Compound  Space group  System  Method  Result
Sc9Mg3O2  #164  (10-10) face, terminated by ScMg over 2 Sc  r2SCAN meta-GGA  electron work function 3.5 eV
Cu(IO3)2·2H2O  #14  -  r2SCAN+rVV10  exfoliation energy normalised by in-plane area 65.4 meV/Å^2; E_exfol/atom 114 meV/atom; depth of the monolayer valence band maximum below the vacuum level 7.11 eV